With HSE06, we obtain for the (11-20) surface of wurtzite MgS (P63mc) (18.1 Å film) a calculated smallest direct gap of 4.528 eV.

Calculations on the ordered Cd0.25Zn0.75S0.5Te0.5(11-20) surface (No. 156) (thickness t = 10.3 Å) with HISS+SOC yield a calculated smallest direct gap of 2.494 eV.

Calculations on Ag2K2GeS4 (No. 70) with HSE12s yield a calculated smallest direct gap of 2.929 eV.

With HISS, we obtain for the PtK2H4(100) surface (No. 136) (thickness t = 11.1 Å) a calculated smallest direct gap of 4.551 eV.